Calculated properties

Q: What does LAK on r2SCAN geometries give for an H atom (neighbours Ga at 1.54 Å (which has 3 O); nearest O at 2.37 and 2.49 Å) at an O vacancy holding one H (charge -1; as H on metal; the missing O was bonded to 2 Ga and 1 Zn; nearest metals Ga at 1.6 Å, Zn at 1.7 Å, Ga at 2.1 Å, Ga at 3.1 Å and Zn at 3.5 Å) in amorphous phase of InGaZnO₄ (3 K/ps quench) (remark: such values missed their lab check, which had only other elements; a learned potential made the glass; it may ionize in a larger cell; metals trap two of the electrons, and in HSE06 such forms are almost never as stable as charge +1)?
A: The ²H NMR quadrupolar coupling parameter C_Q is 0.080 MHz and the electric field gradient asymmetry parameter is 0.12.